Calculated properties

When monoclinic YIn3N4 (Cm, No. 8) is calculated with DFT-r2SCAN, the calculated band gap is 0.67 eV.
When monoclinic Ga2Se3 is calculated with HSEsol, the net moment is 0.00 μB per atom.
When cubic In4SbAs3 (P-43m, No. 215) is calculated with r²SCAN+rVV10, the net moment is 0.00 μB per atom.
When alpha-FeF3 is calculated with r²SCAN with spin-orbit coupling in second variation, the orbital moment of the most magnetic atom in r2SCAN is 0.009 μB.
We ran DFT-HSE06 on rhombohedral MgHgO2 (R-3m, No. 166) and found that its calculated least direct gap is 3.68 eV and its calculated band gap with spin-orbit coupling is 3.10 eV.
When trigonal Na2Pb2Ge2O7 (P-3, No. 147) is calculated with DFT-HSE06, the calculated band gap is 3.70 eV.
When tetragonal Nb5Pd4As4 (I4/m, No. 87) is calculated with DFT-r2SCAN, the energy of formation is -0.57 eV per atom.
We ran DFT-HSE06 on orthorhombic LaAsSe3 (Pna2_1, No. 33) and found that its calculated least direct gap is 1.66 eV.